First-principles data

At the DD-PBE0 on HSE06 geometries level, Hg(Mg) in MgO (Fm-3m, #225) (charge +2, spin 1, about Oh symmetry, nucleus: Mg with 6 O at 2.03 to 2.13 Å, 4.29 Å from the atom with the most spin, mean of 6 alike) shows a magnesium-25 quadrupole coupling constant eQV_zz/h of 2.19 MHz and a Voronoi spin population of the atom of 0.007 electrons.